First-principles data

With HSE12, we obtain for FrKBrCl [P2/m] a ΔH_mix relative to FrKCl₂ (R-3m) and FrKBr₂ (R-3m) of 7.713 meV/atom.